Calculated properties

Q: What does PBEsol give for Ta₃W₅ intermetallic (space group #25) (remark: without LO-TO splitting)?
A: The highest optical phonon frequency at Γ is 242 cm-1.

Q: What does HSE06 give for gallium bismuthide (space group #129) (at the lattice parameters of InBi)?
A: The near-Fermi-level density of states (DOS, window half-width ≈ 0.4 eV) is 0.269 states/eV per atom.

Q: What does r2SCAN give for Sr₃AsIBr₂ (space group #123)?
A: The atomic volume is 36.7 Å³/atom.

Task: estimate the PBEsol result for the tantalum zirconium molybdenum phosphide TaZrMo₂P₄ (space group #25) (at the lattice parameters of TaNbMo₂P₄).
Answer: electron-phonon interaction constant lambda 0.228 and mean free path le of conduction electrons at 300 K 9.674 nm

Q: What does RPA@r2SCAN give for LiCdBO3 (space group P-1)?
A: The ΔHf is -2.16 eV/atom.

Q: What does r2SCAN give for HfW2TiO8 (space group Imm2) (on the lattice of HfZr2TiO8)?
A: The average distance from each atom to its closest neighbor is 1.999 Å and the average distance from the W site to its 6 nearest neighbors is 2.026 Å.

Task: estimate the revTPSS result for the palladium tin sulfide PdSnS₃ (space group #12) (remark: doubtful: it includes the strain energy of another functional's geometry).
Answer: ΔHf -0.31 eV/atom

Task: estimate the rev-vdW-DF2 result for the strontium mercury germanide SrHg₂Ge₂ (space group #139) (at the lattice parameters of SrHg₂In₂).
Answer: near-Fermi-level density of states (DOS, window half-width ≈ 0.2 eV) 0.347 states/eV per atom